Task: estimate the r²SCAN+rVV10 result for monoclinic Tl2GeS4 (C2/m).
Answer: computed band gap 2.10 eV

Q: What does r²SCAN give for tetragonal Al10Ga2NiMgSc (P4mm)?
A: The volume is 16.3 Å³ per atom.